Simulation summary

| Crystal | Case | Method | Remark | Quadrupole coupling C_Q of ¹¹⁵In [MHz] | Field-gradient asymmetry η |
|---|---|---|---|---|---|
| amorphous InGaZnO4 of low density (5.53 g/cm³) | In atom (neighbours O at 2.02, 2.07, 2.12, 2.13 and 2.64 Å; nearest metal Zn at 3.03 Å; 2.85 Å from the defect) at interstitial H (charge +1; as a hydroxyl; nearest metals Ga at 2.3 Å, Ga at 2.3 Å, Zn at 2.5 Å, In at 2.9 Å and In at 3.0 Å) | LAK on r²SCAN geometries | such values missed their lab check, which had only other elements; a learned potential made the glass; includes a lasting rearrangement of the glass | -302 | 0.25 |